Calculated properties

PBEsol on r²SCAN geometries predicts that an excess Ta atom in non-crystalline Ta4N (seeded in the largest open-volume sites and relaxed, site-averaged) (remark: the same calculation in r2SCAN missed its lab check; a learned potential made the glass; other atoms move most in some hops; single hops understate the barrier to diffusion) has a barrier of the easiest single hop of 2.31 eV and a solution energy at the easiest hop's saddle (against bulk Ta) of 2.45 eV.

PBEsol on r²SCAN geometries predicts that an extra Ag atom in amorphous W2N (relaxed from the largest voids, mean over sites) (remark: the same calculation in r2SCAN missed its lab check; a learned potential made the glass; other atoms move most in some hops; the glass settled further at some sites; single hops understate the barrier to diffusion) has a barrier of the easiest single hop of 1.77 eV and a solution energy at the easiest hop's saddle (against bulk Ag) of 2.95 eV.

RPBE on r²SCAN geometries gives an excess Rh atom in non-crystalline Ta39Al14N47 (seeded in the largest open-volume sites and relaxed, site-averaged) (remark: the same calculation in r2SCAN missed its lab check; a learned potential made the glass; a lower path may be missing; single hops understate the barrier to diffusion) a barrier of the easiest single hop of 1.21 eV and a solution energy at the easiest hop's saddle (against bulk Rh) of 1.93 eV.

r2SCAN meta-GGA gives an extra Mo atom in amorphous Ta75Si25 (relaxed from the largest voids, mean over sites) (remark: this method missed its lab check; a learned potential made the glass; single hops understate the barrier to diffusion) a barrier of the easiest single hop of 1.34 eV and a solution energy at the easiest hop's saddle (against bulk Mo) of 2.52 eV.

r2SCAN meta-GGA gives an excess Al atom in non-crystalline Ru50Ta50 (seeded in the largest open-volume sites and relaxed, site-averaged) (remark: this method missed its lab check; a learned potential made the glass; single hops understate the barrier to diffusion) a barrier of the easiest single hop of 1.37 eV.

RPBE on r²SCAN geometries gives an excess Ag atom in non-crystalline WN (seeded in the largest open-volume sites and relaxed, site-averaged) (remark: the same calculation in r2SCAN missed its lab check; a learned potential made the glass; the glass settled further at some sites; a lower path may be missing; other atoms move most in some hops; single hops understate the barrier to diffusion) a barrier of the easiest single hop of 1.53 eV and a solution energy at the easiest hop's saddle (against bulk Ag) of 3.59 eV.

PBEsol on r²SCAN geometries predicts that an extra Hf atom in amorphous WN (relaxed from the largest voids, mean over sites) (remark: the same calculation in r2SCAN missed its lab check; a learned potential made the glass; other atoms move most in some hops; the glass settled further at some sites; some hops don't start from their lowest state; single hops understate the barrier to diffusion) has a barrier of the easiest single hop of 1.54 eV and a solution energy at the easiest hop's saddle (against bulk Hf) of -0.95 eV.

PBEsol on r²SCAN geometries predicts that an excess Ru atom in non-crystalline Ti37Al27C36 (seeded in the largest open-volume sites and relaxed, site-averaged) (remark: the same calculation in r2SCAN missed its lab check; a learned potential made the glass; the glass settled further at some sites; single hops understate the barrier to diffusion) has a barrier of the easiest single hop of 1.07 eV and a solution energy at the easiest hop's saddle (against bulk Ru) of 0.17 eV.

RPBE on r²SCAN geometries predicts that an excess Rh atom in non-crystalline Ni50Ta50 (seeded in the largest open-volume sites and relaxed, site-averaged) (remark: the same calculation in r2SCAN missed its lab check; a learned potential made the glass; other atoms move most in some hops; single hops understate the barrier to diffusion) has a barrier of the easiest single hop of 1.53 eV.

r2SCAN meta-GGA predicts that an excess W atom in non-crystalline Ru70Ta30 (seeded in the largest open-volume sites and relaxed, site-averaged) (remark: this method missed its lab check; a learned potential made the glass; some hops end in hardly any well; single hops understate the barrier to diffusion) has a barrier of the easiest single hop of 2.00 eV.

RPBE on r²SCAN geometries predicts that an excess Al atom in non-crystalline Ta50N32O18 (seeded in the largest open-volume sites and relaxed, site-averaged) (remark: the same calculation in r2SCAN missed its lab check; a learned potential made the glass; the glass settled further at some sites; single hops understate the barrier to diffusion) has a barrier of the easiest single hop of 0.83 eV and a solution energy at the easiest hop's saddle (against bulk Al) of 1.15 eV.

PBEsol on r²SCAN geometries gives an excess Ru atom in non-crystalline Hf41Si11N48 (seeded in the largest open-volume sites and relaxed, site-averaged) (remark: the same calculation in r2SCAN missed its lab check; a learned potential made the glass; single hops understate the barrier to diffusion) a barrier of the easiest single hop of 1.48 eV and a solution energy at the easiest hop's saddle (against bulk Ru) of 1.39 eV.

PBEsol on r²SCAN geometries predicts that an excess Ru atom in non-crystalline ZrB2 (seeded in the largest open-volume sites and relaxed, site-averaged) (remark: the same calculation in r2SCAN missed its lab check; a learned potential made the glass; some hops end in hardly any well; single hops understate the barrier to diffusion) has a barrier of the easiest single hop of 2.00 eV and a solution energy at the easiest hop's saddle (against bulk Ru) of 1.67 eV.

r2SCAN meta-GGA gives an excess Rh atom in non-crystalline Cu50Ta50 (seeded in the largest open-volume sites and relaxed, site-averaged) (remark: this method missed its lab check; a learned potential made the glass; single hops understate the barrier to diffusion) a barrier of the easiest single hop of 1.24 eV.

RPBE on r²SCAN geometries gives an extra Al atom in amorphous Ru50Ti50 (relaxed from the largest voids, mean over sites) (remark: the same calculation in r2SCAN missed its lab check; a learned potential made the glass; other atoms move most in some hops; some hops don't start from their lowest state; the glass settled further at some sites; single hops understate the barrier to diffusion) a barrier of the easiest single hop of 1.32 eV.

RPBE on r²SCAN geometries gives an excess W atom in non-crystalline Ru72B28 (seeded in the largest open-volume sites and relaxed, site-averaged) (remark: the same calculation in r2SCAN missed its lab check; a learned potential made the glass; single hops understate the barrier to diffusion) a barrier of the easiest single hop of 1.80 eV.

r2SCAN meta-GGA gives an excess Si atom in non-crystalline Ta4N5 (seeded in the largest open-volume sites and relaxed, site-averaged) (remark: this method missed its lab check; a learned potential made the glass; the glass settled further at some sites; single hops understate the barrier to diffusion) a barrier of the easiest single hop of 1.17 eV and a solution energy at the easiest hop's saddle (against bulk Si) of 1.72 eV.

r2SCAN meta-GGA predicts that an extra Ge atom in amorphous Ti42C17N41 (relaxed from the largest voids, mean over sites) (remark: this method missed its lab check; a learned potential made the glass; single hops understate the barrier to diffusion) has a barrier of the easiest single hop of 1.07 eV and a solution energy at the easiest hop's saddle (against bulk Ge) of 2.42 eV.

PBEsol on r²SCAN geometries predicts that an excess Au atom in non-crystalline Ru50Ta50 (seeded in the largest open-volume sites and relaxed, site-averaged) (remark: the same calculation in r2SCAN missed its lab check; a learned potential made the glass; single hops understate the barrier to diffusion) has a barrier of the easiest single hop of 1.48 eV.

PBEsol on r²SCAN geometries gives an excess Ru atom in non-crystalline TaB2 (seeded in the largest open-volume sites and relaxed, site-averaged) (remark: the same calculation in r2SCAN missed its lab check; a learned potential made the glass; single hops understate the barrier to diffusion) a barrier of the easiest single hop of 1.95 eV and a solution energy at the easiest hop's saddle (against bulk Ru) of 1.92 eV.

RPBE on r²SCAN geometries gives an excess Ag atom in non-crystalline Ru37Ta37N26 (seeded in the largest open-volume sites and relaxed, site-averaged) (remark: the same calculation in r2SCAN missed its lab check; a learned potential made the glass; single hops understate the barrier to diffusion) a barrier of the easiest single hop of 1.50 eV and a solution energy at the easiest hop's saddle (against bulk Ag) of 3.84 eV.

PBEsol on r²SCAN geometries predicts that an extra Cu atom in amorphous W2C (relaxed from the largest voids, mean over sites) (remark: the same calculation in r2SCAN missed its lab check; a learned potential made the glass; other atoms move most in some hops; the glass settled further at some sites; single hops understate the barrier to diffusion) has a barrier of the easiest single hop of 2.28 eV and a solution energy at the easiest hop's saddle (against bulk Cu) of 2.90 eV.

RPBE on r²SCAN geometries predicts that an excess Rh atom in non-crystalline NbN (seeded in the largest open-volume sites and relaxed, site-averaged) (remark: the same calculation in r2SCAN missed its lab check; a learned potential made the glass; the glass settled further at some sites; single hops understate the barrier to diffusion) has a barrier of the easiest single hop of 1.63 eV and a solution energy at the easiest hop's saddle (against bulk Rh) of 1.96 eV.

PBEsol on r²SCAN geometries predicts that an excess Be atom in non-crystalline Ta2N (seeded in the largest open-volume sites and relaxed, site-averaged) (remark: the same calculation in r2SCAN missed its lab check; a learned potential made the glass; the glass settled further at some sites; single hops understate the barrier to diffusion) has a barrier of the easiest single hop of 1.07 eV and a solution energy at the easiest hop's saddle (against bulk Be) of 0.75 eV.